| Compound | Symmetry | System | Method | Remark | Result |
|---|---|---|---|---|---|
| formation of [Al(C2H4NO2)3] and 2 H2O from [Al(C2H4NO2)2(H2O)2]⁺ and C2H4NO2⁻ in aqueous solution | - | ligand, in any protonation state: glycinate | ωB97M-V/SMD//B3LYP-D4 with no outer waters | this method missed its lab check; the method's mean absolute error on like measurements is 9.3 log units | binding constant expressed as log10 K at 25 °C 15.3; standard Gibbs free energy change for the reaction at 25 °C -87.3 kJ/mol |
| substitutional Mn on the Si sublattice at the Σ5 (310)/[001] STGB in fluorite NiSi2 | - | solute coverage of one atom per 0.92 nm² | RPBE | not checked against measurements | min E_seg vs. substitutional solute in bulk NiSi2 (E_seg < 0: segregation favored) -0.03 eV |
| the reaction Ru(acac)2(CO)2* → Ru(acac)(CO)2* + acac* on Al-terminated RuAl(100) precovered with 14.9 Al per nm² | - | 1.61 nm² cell, acac: acetylacetonate | harmonic transition-state theory on optB88-vdW//rev-vdW-DF2 | the same calculation in rev-vdW-DF2 missed its lab check on clean surfaces' barriers; the layer is metastable; DFT didn't follow the whole path; may be too fast, as any rise to the separated fragments isn't counted | log10 of the probability of reaction per surface impingement from the gas at 300 °C 0.0 |
| monoclinic WO3 | P21/c, monoclinic | point defect Sc(W) | r²SCAN | this charge state isn't settled | μ_Sc in the PAW sphere at defect charge state q = +2 0.00 μ_B; μ_Sc in the PAW sphere at defect charge state q = 0 -0.02 μ_B |
| Cl at an interstitial site in amorphous In-Ga-Zn oxide (In:Ga:Zn = 2:3:1 at. ratio) | - | charge -1, as a chloride ion, with Cl bonded to In at 2.57 Å, In at 2.65 Å, In at 2.76 Å | r²SCAN | a learned potential made the glass | highest harmonic LVM wavenumber of the defect in a rigid host 247 1/cm; Bader charge on that Cl atom -0.65 e |
| amorphous Ga-Zn oxide (Ga:Zn = 5:1) | - | Ga atom (bonded to 5 O; 3.44 Å from the defect) at an O vacancy (charge 0; the missing O was bonded to 3 Ga; nearest metals Ga at 1.5 Å, Ga at 1.5 Å, Ga at 2.0 Å, Ga at 3.2 Å and Zn at 3.3 Å) | r²SCAN | such values missed their lab check; a learned potential made the glass | ⁷¹Ga quadrupole coupling C_Q (eQV_zz/h) 26.0 MHz; asymmetry parameter of the nuclear quadrupole interaction 0.17 |
| single Cd impurity in porous organosilicate glass (SiCOH) with methyl groups numbering two-thirds of the Si atoms | - | charge q = 0, average of all cells | DD-PBE0 on r2SCAN geometries | not checked against measurements; the glass is a bond-switching model | E_m (10 Å, from lowest-energy site) 0.04 eV |
| non-crystalline Ga-Zn oxide of metal composition Ga:Zn = 1:5 | - | Ga atom (bonded to 4 O at 1.83 to 1.89 Å), defect-free quenched configuration #7 | r2SCAN with semicore states | such values missed their lab check; a learned potential made the glass | ⁷¹Ga quadrupole coupling C_Q (eQV_zz/h) -14.1 MHz |
| OH-terminated α-cristobalite SiO2(101) bearing 4.9 single Si–OH groups per square nanometer | - | surface O atom (bonded to Si, and to V of the adsorbate; 0.1 Å above the adsorbate-free surface's top heavy atom) beside the adsorbed product of the step O-VOCl2* + H2O → O-VOCl(OH)* + HCl (earlier: VOCl3 binds at O-H and loses Cl as HCl), adsorption density 0.61 nm⁻² | r2SCAN ΔSCF on r2SCAN+rVV10 geometries | its lab check passed, but had no case like this; the product may have lower forms | O 1s core ionization energy (relative to the vacuum level of the surface with no adsorbate, calibrated using one experimental peak) 537.58 eV; O 1s CLS relative to the substrate component -0.39 eV; O 1s initial-state shift vs. the substrate line 0.40 eV; final-state relaxation term in BE(O 1s) − BE(substrate O 1s) -0.79 eV |
| initially bare monoclinic ZrO2(-111), then modified (O replaced by 2 F: 6.8 per nm²) | - | recoil ejection of ZrF from the surface, kick along the outward normal to the group ZrF as a whole with ligands that it shared with its neighbours, which has 4 Zr-O, 3 Zr-F and 1 F-Zr bonds to the surface and whose Zr lies 2.95 Å below the highest atom, 1.33 nm² cell at 0 K | r2SCAN molecular dynamics | not checked against measurements; may be off, as the trajectory didn't conserve energy well | outward translational energy of desorbed ZrF2O (estimated, 14.21 eV recoil) 1.01 eV |
| non-crystalline In-Ga oxide of metal composition In:Ga = 1:1 | - | O atom (bonded to 2 In and 1 Ga; to 1 In and 2 Ga without the defect; 2.51 Å from the defect) at an O vacancy with one H 3.0 Å away (charge +1; as H on metal; the missing O was bonded to 2 In and 2 Ga; the metals nearest to the vacant site are In at 2.2 Å, Ga at 2.4 Å, Ga at 2.4 Å, In at 2.8 Å and Ga at 3.4 Å) | r²SCAN | such values missed their lab check; a learned potential made the glass | oxygen-17 quadrupolar coupling C_Q 4.41 MHz; asymmetry parameter of the nuclear quadrupole interaction 0.25 |
| Si3N4 on the polar faces of GaN | - | Si atom (bonded to 4 N at 1.72 to 1.82 Å; 3.0 Å from the defect's centre; 4.1 Å into the amorphous Si3N4 from the interface at the Ga face (0001) of GaN) at an N vacancy (charge +3; 5.1 Å into the amorphous Si3N4 from the interface at the Ga face (0001) of GaN) in a stack | r2SCAN ΔSCF on HSE06 geometries | atoms' shifts narrowly missed their lab check; one small model of the interface; includes a wider rearrangement of the stack; a lower structure may be missing; the frozen core made Si's shifts 12% too large in test molecules | Si 2p core-level shift with respect to the mean binding energy in the interior of a-Si3N4 without the defect 1.29 eV |